Simulation summary

Within HSE06@PBE, the (101) surface of Hf2N2O [I4/mmm] (3.7 Å film) is found to have an electron affinity of 1.95 eV.